Computed values

bare, unpassivated (111) Cu2O, surface Cu atom (bonded to O, and to S of the adsorbate; 0.6 Å below the adsorbate-free surface's top heavy atom) beside intact adsorbed EtSH, adsorbate coverage of 0.81 per nm²; r2SCAN+rVV10 (remark: another termination may be more stable; the surface is metastable, as it has a lower form); bonded Cu–O distance: 1.86 angstrom; distance from surface Cu to the bonded S atom of the adsorbate: 2.15 angstrom